Calculated properties

## indium zinc oxide (amorphous, 1 In per 1 Zn), O atom (bonded to 2 In and 2 Zn at 1.95 to 2.22 Å), quenched structure 1, no defects
HSE06 on r2SCAN geometries results
remark: such values missed their lab check; a learned potential made the glass
¹⁷O quadrupole coupling constant (C_Q): 2.96 MHz

## amorphous InGaZnO₄ cooled from the melt at 270 K/ps, O atom (bonded to 2 In and 2 Ga; 3.16 Å from the defect) at an O vacancy holding one H (charge -1; as H on metal; the missing O was bonded to 2 In and 1 Ga; nearest metals Zn at 1.7 Å, In at 2.0 Å, In at 2.5 Å, Zn at 3.0 Å and Ga at 3.5 Å)
r2SCAN results
remark: such values missed their lab check; a learned potential made the glass; it may ionize in a larger cell; metals trap two of the electrons, and in HSE06 such forms are almost never as stable as charge +1
¹⁷O quadrupole coupling constant (C_Q): 3.40 MHz
η_Q: 0.58

## non-crystalline In–Ga–Zn oxide with [In]:[Ga]:[Zn] = 2:2:1, O atom (bonded to 2 In and 1 Ga at 1.90 to 2.11 Å), quenched structure 4, no defects
HSE06 on r2SCAN geometries results
remark: such values missed their lab check; a learned potential made the glass
¹⁷O quadrupole coupling constant (C_Q): 5.18 MHz

## non-crystalline In–Ga–Zn oxide with [In]:[Ga]:[Zn] = 4:1:1, O atom (bonded to 3 In and 1 Zn; 3.94 Å from the defect) at an O vacancy holding two H (charge 0; as two H on metals; the missing O was bonded to 4 In; nearest metals In at 2.2 Å, In at 2.2 Å, In at 2.2 Å, In at 2.3 Å and In at 3.7 Å)
LAK on r2SCAN geometries results
remark: such values missed their lab check; a learned potential made the glass; includes a lasting rearrangement of the glass
¹⁷O quadrupole coupling constant (C_Q): -2.41 MHz

## amorphous In-Ga-Zn oxide (In:Ga:Zn = 5:1:3), O atom (bonded to 3 In and 1 Zn at 1.94 to 2.31 Å), defect-free, quenched sample 1
r2SCAN with semicore states results
remark: such values missed their lab check; a learned potential made the glass
¹⁷O quadrupole coupling constant (C_Q): 2.88 MHz

## amorphous In2O3, O atom (bonded to 4 In; 3.00 Å from the defect) at an O vacancy (charge 0; the missing O was bonded to 3 In; nearest metals In at 1.5 Å, In at 1.8 Å, In at 3.0 Å, In at 3.6 Å and In at 3.7 Å)
HSE06 on r2SCAN geometries results
remark: such values missed their lab check; a learned potential made the glass
¹⁷O quadrupole coupling constant (C_Q): -2.80 MHz

## non-crystalline In–Ga–Zn oxide with [In]:[Ga]:[Zn] = 3:1:1, O atom (bonded to 4 In; 2.91 Å from the defect) at an O vacancy holding one H (charge +1; as H on metal; the missing O was bonded to 1 In and 3 Zn; nearest metals Zn at 2.0 Å, Zn at 2.1 Å, Zn at 2.4 Å, In at 2.5 Å and In at 3.0 Å)
HSE06 on r2SCAN geometries results
remark: such values missed their lab check; a learned potential made the glass
¹⁷O quadrupole coupling constant (C_Q): 3.52 MHz

## non-crystalline In–Ga–Zn oxide with [In]:[Ga]:[Zn] = 1:3:2, O atom (bonded to 2 In and 1 Ga; 3.37 Å from the defect) at interstitial H (charge +1; as a hydroxyl; nearest metals Zn at 2.5 Å, In at 2.7 Å, Zn at 2.8 Å, Ga at 3.0 Å and Zn at 3.0 Å)
LAK on r2SCAN geometries results
remark: such values missed their lab check; a learned potential made the glass
¹⁷O quadrupole coupling constant (C_Q): 4.88 MHz

## non-crystalline In–Ga–Zn oxide with [In]:[Ga]:[Zn] = 2:1:2, O atom (bonded to 2 In, 1 Ga and 1 Zn at 1.91 to 2.30 Å), quenched structure 3, no defects
r2SCAN with semicore states results
remark: such values missed their lab check; a learned potential made the glass
¹⁷O quadrupole coupling constant (C_Q): -1.94 MHz

## indium gallium oxide (amorphous, 1 In per 1 Ga), O atom (bonded to 1 In and 2 Ga at 1.83 to 2.16 Å), quenched structure 4, no defects
LAK on r2SCAN geometries results
remark: such values missed their lab check; a learned potential made the glass
¹⁷O quadrupole coupling constant (C_Q): 5.48 MHz

## gallium zinc oxide (amorphous, 2 Ga per 1 Zn), O atom (bonded to 1 Ga and 2 Zn at 1.82 to 1.97 Å), quenched structure 1, no defects
r2SCAN with semicore states results
remark: such values missed their lab check; a learned potential made the glass; the sign means little, as η is near 1
¹⁷O quadrupole coupling constant (C_Q): -3.61 MHz

## non-crystalline In–Ga–Zn oxide with [In]:[Ga]:[Zn] = 2:1:1, O atom (bonded to 1 In, 1 Ga and 1 Zn; 2.72 Å from the defect) at an O vacancy holding one H (charge -1; as H on metal; the missing O was bonded to 1 In and 2 Ga; nearest metals Ga at 1.9 Å, In at 2.0 Å, Ga at 2.7 Å, Zn at 3.1 Å and Zn at 3.3 Å)
LAK on r2SCAN geometries results
remark: such values missed their lab check; a learned potential made the glass; it may ionize in a larger cell; metals trap two of the electrons, and in HSE06 such forms are almost never as stable as charge +1
¹⁷O quadrupole coupling constant (C_Q): 4.69 MHz

## non-crystalline In–Ga–Zn oxide with [In]:[Ga]:[Zn] = 3:1:2, O atom (bonded to 3 In and 1 Zn; 2.59 Å from the defect) at an O vacancy holding one H (charge +1; as H on metal; the missing O was bonded to 3 In; nearest metals In at 2.0 Å, In at 2.3 Å, In at 2.5 Å, Zn at 3.6 Å and In at 3.7 Å)
r2SCAN results
remark: such values missed their lab check; a learned potential made the glass
¹⁷O quadrupole coupling constant (C_Q): -2.36 MHz
η_Q: 0.77

## indium gallium oxide (amorphous, 1 In per 5 Ga), O atom (bonded to 3 Ga; 2.87 Å from the defect) at interstitial H (charge +1; as a hydroxyl; nearest metals Ga at 2.3 Å, Ga at 2.6 Å, Ga at 2.6 Å, Ga at 2.7 Å and Ga at 2.9 Å)
r2SCAN results
remark: such values missed their lab check; a learned potential made the glass
¹⁷O quadrupole coupling constant (C_Q): 3.40 MHz
η_Q: 0.78

## gallium zinc oxide (amorphous, 5 Ga per 1 Zn), O atom (bonded to 3 Ga; 2.40 Å from the defect) at an O vacancy (charge +2; the missing O was bonded to 3 Ga and 1 Zn; nearest metals Ga at 1.9 Å, Zn at 2.4 Å, Ga at 2.4 Å, Ga at 2.5 Å and Ga at 3.2 Å)
HSE06 on r2SCAN geometries results
remark: such values missed their lab check; a learned potential made the glass
¹⁷O quadrupole coupling constant (C_Q): 6.71 MHz

## non-crystalline In–Ga–Zn oxide with [In]:[Ga]:[Zn] = 3:2:1, O atom (bonded to 2 In and 1 Ga; 3.45 Å from the defect) at interstitial H (charge -1; as a hydroxyl; nearest metals Ga at 2.4 Å, In at 2.8 Å, In at 2.9 Å, In at 3.1 Å and Ga at 3.1 Å)
r2SCAN results
remark: such values missed their lab check; a learned potential made the glass; metals trap two of the electrons, and in HSE06 such forms are almost never as stable as charge +1; includes a lasting rearrangement of the glass
¹⁷O quadrupole coupling constant (C_Q): 4.99 MHz
η_Q: 0.51

## non-crystalline In–Ga–Zn oxide with [In]:[Ga]:[Zn] = 1:1:2, O atom (bonded to 2 In, 1 Ga and 1 Zn; to 2 In and 1 Ga without the defect; 3.34 Å from the defect) at an O vacancy (charge 0; the missing O was bonded to 3 In and 1 Zn; nearest metals In at 1.8 Å, Zn at 1.8 Å, In at 2.2 Å, In at 2.9 Å and Zn at 3.7 Å)
LAK on r2SCAN geometries results
remark: such values missed their lab check; a learned potential made the glass
¹⁷O quadrupole coupling constant (C_Q): 3.87 MHz

## amorphous In-Ga-Zn oxide (In:Ga:Zn = 1:3:6), O atom (bonded to 1 Ga and 2 Zn; 3.24 Å from the defect) at an O vacancy (charge +2; the missing O was bonded to 1 In, 2 Ga and 1 Zn; nearest metals Zn at 2.3 Å, In at 2.6 Å, Ga at 2.8 Å, Ga at 2.9 Å and Ga at 3.1 Å)
LAK on r2SCAN geometries results
remark: such values missed their lab check; a learned potential made the glass
¹⁷O quadrupole coupling constant (C_Q): 4.31 MHz

## amorphous In-Ga oxide (In:Ga = 3:1), O atom (bonded to 4 In; 3.77 Å from the defect) at an O vacancy holding two H (charge +2; as one H on metal and a hydroxyl; the missing O was bonded to 1 In and 2 Ga; nearest metals In at 1.8 Å, Ga at 1.8 Å, Ga at 2.7 Å, Ga at 2.9 Å and Ga at 3.5 Å)
r2SCAN results
remark: such values missed their lab check; a learned potential made the glass
¹⁷O quadrupole coupling constant (C_Q): 2.03 MHz
η_Q: 0.44